DFT results

Task: estimate the EAM (force field) result for orthorhombic CoPd2Ni [Pmm2].
Answer: volume 13.2 Å³ per atom